Simulation summary

Q: What does HISS give for a Ge dangling bond (backed by three Ge) near the interface of GeO2 on Ge(001) (1.5 Å into the Ge from interface 2) (remark: one site in one model; shallow levels aren't counted)?
A: The stable charge with the Fermi level at the VBM of Ge is 0.00 e and the stable charge with the Fermi level at the CBM of Ge is -1 e.